First-principles data

tetragonal intermetallic Sc5Al3 (No. 123), neutral Sc-on-Al antisite defect (site 1 of 2), 32 atoms per supercell by r2SCAN => average nearest-neighbor outward relaxation at the defect site 0.080 angstrom, largest displacement magnitude among host-lattice atoms 0.182 angstrom
cubic intermetallic ScRhPtZn (No. 216), neutral Pt monovacancy, 32 atoms per supercell by r2SCAN => average nearest-neighbor outward relaxation at the defect site -0.088 angstrom, largest displacement magnitude among host-lattice atoms 0.177 angstrom
monoclinic tin platinum selenide SnPt3Se8 (No. 10), neutral Pt monovacancy (site 2 of 3), 24 atoms per supercell by r2SCAN+D3(BJ) (remark: doubtful: the cell, or its vacuum, may be too small for this result) => average nearest-neighbor outward relaxation at the defect site 0.169 angstrom, largest displacement magnitude among host-lattice atoms 0.700 angstrom
monoclinic intermetallic Mo5Ag (No. 12), neutral Ag-on-Mo antisite defect (site 3 of 3), 36 atoms per supercell by r2SCAN (remark: doubtful: the result may have an error that comes from the set-up or the analysis) => average nearest-neighbor outward relaxation at the defect site 0.070 angstrom
LaCu4Ga6 (P-6m2), neutral La-on-Cu antisite (8-fold site), 33-atom cell by r2SCAN => average nearest-neighbor outward relaxation at the defect site 0.287 angstrom, largest displacement magnitude among host-lattice atoms 0.785 angstrom
monoclinic BaO8P2Th (No. 15), neutral Th monovacancy, 48 atoms per supercell by r2SCAN => average nearest-neighbor outward relaxation at the defect site 0.142 angstrom, largest displacement magnitude among host-lattice atoms 0.480 angstrom
trigonal PtSeTe (No. 156), neutral Pt monovacancy (site 3 of 5), 45 atoms per supercell by r2SCAN+D3(BJ) => average nearest-neighbor outward relaxation at the defect site -0.022 angstrom, largest displacement magnitude among host-lattice atoms 0.132 angstrom
monoclinic intermetallic Pt2Cu3 (No. 6), neutral Pt monovacancy (site 1 of 4), 30 atoms per supercell by r2SCAN => average nearest-neighbor outward relaxation at the defect site -0.052 angstrom, largest displacement magnitude among host-lattice atoms 0.081 angstrom